r2SCAN+D4 predicts that BaAl4 (I4/mmm) has a DOS within ~0.2 eV of EF of 0.243 states/eV per atom.
TPSS predicts that BaSrNb2O6 (P4/mmm) has a DOS within ~0.2 eV of EF of 0.255 states/eV per atom.
PBE gives Ba2TiTaO6 (P4/mmm) (-3% biaxial strain in the (001) plane) a DOS within ~0.2 eV of EF of 0.224 states/eV per atom, a strain energy of 29.58 meV atom⁻¹ and an average of the two in-plane principal stresses (tension taken as positive) of -12.44 GPa.
RPBE predicts that WMoIrCu (Pmm2) has a DOS within ~0.2 eV of EF of 0.659 states/eV per atom and an average Fermi velocity of 4.141 10⁵ m/s.
r²SCAN predicts that TiTaMo4 (Amm2) (+1.6% strain applied along the [001] axis) has a DOS within ~0.2 eV of EF of 0.635 states/eV per atom.
rev-vdW-DF2 gives SnWS4 (P2/m) a DOS within ~0.2 eV of EF of 0.270 states/eV per atom.
r2SCAN+rVV10 predicts that Zr2HfC3 (P-3m1) (with the lattice vectors of Zr2TiC3) has a DOS within ~0.2 eV of EF of 0.126 states/eV per atom.
PBEsol gives YGa3 (Pm-3m) (with the lattice vectors of ScGa3) a DOS within ~0.2 eV of EF of 0.390 states/eV per atom.
LDA predicts that VTaCSi (R3m) (-1% strain applied along the [0001] axis) has a DOS within ~0.2 eV of EF of 0.847 states/eV per atom, an average Fermi velocity of 3.649 10⁵ m/s, a strain energy of 0.612 meV atom⁻¹ and a σ_uniaxial (tensile > 0) of -1.628 GPa.
PBE gives NiAl2 (P-3m1) a DOS within ~0.2 eV of EF of 0.427 states/eV per atom.
PBEsol gives Zr2TaNbN4 (Pmm2) a DOS within ~0.2 eV of EF of 0.320 states/eV per atom.
revPBE gives Sc2AgGeN4 (P-6m2) (remark: doubtful) a DOS within ~0.2 eV of EF of 0.190 states/eV per atom.
PBEsol predicts that ZrC (P63/mmc) (initialized in the NiAs-type phase) has a DOS within ~0.2 eV of EF of 0.297 states/eV per atom, an average Fermi velocity of 4.366 10⁵ m/s and a total energy with respect to the NaCl-type structure of 578.1 meV atom⁻¹.
LAK predicts that HfTiW2Si4 (Pm) has a DOS within ~0.2 eV of EF of 0.529 states/eV per atom.
r²SCAN gives Mn6SnBi (P-6m2) a DOS within ~0.2 eV of EF of 0.913 states/eV per atom, a spin polarization near EF of -14.20 % and a maximum site-projected spin moment of 3.209 Bohr magnetons.
r²SCAN predicts that Hf6CN3 (Pm) ((100) biaxial strain, ε = -0.75%) has a DOS within ~0.2 eV of EF of 0.376 states/eV per atom and an average of the two in-plane principal stresses (tension taken as positive) of -3.978 GPa.
TPSS gives WPtS4 (P2/m) (at p = 6 GPa) a DOS within ~0.2 eV of EF of 0.477 states/eV per atom.
PBE gives CdSiH3F3 (Pmmm) a DOS within ~0.2 eV of EF of 0.082 states/eV per atom.
PBE gives Zr3NbN4 (Pm-3m) a DOS within ~0.2 eV of EF of 0.416 states/eV per atom, a Voigt–Reuss–Hill shear modulus of 147.9 GPa, a VRH-averaged elastic modulus E of 373.5 GPa, an elastic constant C11 of 579.2 GPa, an elastic constant C12 of 103.9 GPa and an elastic constant C44 of 106.6 GPa.
PBE predicts that Hg3PAs (P-6m2) has a DOS within ~0.2 eV of EF of 0.274 states/eV per atom.
PBE predicts that Nb3Sn (P63/mmc) has a DOS within ~0.2 eV of EF of 1.206 states/eV per atom.
PBE predicts that CrB-type CaSi (-2% strain applied along the [010] axis) has a DOS within ~0.2 eV of EF of 0.426 states/eV per atom, an average Fermi velocity of 3.556 10⁵ m/s, a strain energy of 2.568 meV atom⁻¹ and a σ_uniaxial (tensile > 0) of -1.759 GPa.
PW91 gives Y2Mn2O3S3 (P-4m2) a DOS within ~0.2 eV of EF of 0.357 states/eV per atom, a spin polarization near EF of 15.23 % and a maximum site-projected spin moment of 3.440 Bohr magnetons.
r2SCAN+D3(BJ) predicts that MoReS4 (R3m) (at p = 3 GPa) has a DOS within ~0.2 eV of EF of 0.649 states/eV per atom.
LAK predicts that Mo4N3 (I4/mmm) has a DOS within ~0.2 eV of EF of 0.883 states/eV per atom.
LAK predicts that Ti4Ge3C (P-43m) has a DOS within ~0.2 eV of EF of 0.751 states/eV per atom.
r2SCAN+rVV10 predicts that PtNiCu2Al4 (Pmmm) has a DOS within ~0.2 eV of EF of 0.226 states/eV per atom.
r²SCAN predicts that TiCo2Ni (P4/mmm) (remark: doubtful) has a DOS within ~0.2 eV of EF of 0.599 states/eV per atom, an average Fermi velocity of 2.960 10⁵ m/s, a spin polarization near EF of -86.35 % and a maximum site-projected spin moment of 1.226 Bohr magnetons.
PBEsol predicts that VSnSe4 (P2/m) has a DOS within ~0.2 eV of EF of 0.560 states/eV per atom, a spin polarization near EF of 47.99 % and a maximum site-projected spin moment of 1.040 Bohr magnetons.
revPBE gives HfTiSi4 (Amm2) (+1.5% strain applied along the [100] axis) a DOS within ~0.2 eV of EF of 0.247 states/eV per atom, a strain energy of 2.460 meV atom⁻¹ and a σ_uniaxial (tensile > 0) of 3.359 GPa.
r²SCAN predicts that Mn2CoO3 (P-3m1) has a DOS within ~0.2 eV of EF of 0.719 states/eV per atom, a spin polarization near EF of -15.59 % and a maximum site-projected spin moment of 4.060 Bohr magnetons.
PBE gives TiCrAlC (P-3m1) (-2% biaxial strain in the (0001) plane) a DOS within ~0.2 eV of EF of 0.498 states/eV per atom, a strain energy of 10.69 meV atom⁻¹ and an average of the two in-plane principal stresses (tension taken as positive) of -6.940 GPa.